Computed values

Formula; Space group; Functional; Optical reflectivity R at 450 nm [%]; Optical reflectivity R at 550 nm [%]; Optical reflectivity R at 633 nm [%]; Optical reflectivity R at 650 nm [%]
intermetallic Sc5MoRu6; Immm, #71; DFT-r2SCAN; 52; 54; 54; 55
Ba2Ag3AuZn4; P-4m2; DFT-r2SCAN; 67; 71; 65; 65